{"compound": "ordered Ga0.8Al0.2P0.4As0.6", "space_group": "No. 160", "method": "PET-OMat-S (machine-learned potential)", "remark": "without LO-TO splitting", "ω_max(Γ) [cm⁻¹]": 399}